Calculated properties

When the N–Ge complex (N_i–Ge_Al) in AlN (charge -1, spin 1/2, about Cs symmetry, nucleus: Al with 4 N at 1.89 to 1.91 Å, 2.72 Å from the atom with the most spin, mean of 2 alike) is calculated with PBEsol on HSE06 geometries (remark: this charge is never the stable one), the aluminum-27 nuclear quadrupole coupling eQV_zz/h is -1.67 MHz and the Voronoi spin population of the atom is 0.040 electrons.